Calculated properties

Task: estimate the r²SCAN+rVV10 result for one monolayer of PbGeTe2 in the SnS structure type, oriented with Ge,Te above and Pb,Te below (undistorted form, cell fixed to the polar phase) (remark: not checked against measurements).
Answer: total energy minus that of the polar form 151.70 meV per 4-atom cell